Computed values

Compound	System	Method	Remark	Shortest Mn–Si interatomic distance [angstrom]	q$_{Bader}$(Mn solute) [e]	GB expansion along the plane normal, referenced to the clean GB [angstrom]	Magnetic moment of the Mn impurity [μB]
fluorite CoSi$_2$ Σ3 (112)[1$\bar{1}$0] symmetric tilt grain boundary with Mn replacing Co	solute concentration per unit boundary area: 2.89 nm⁻²	r2SCAN meta-GGA	the solute changed the boundary's structure	2.39	0.22	0.11	2.48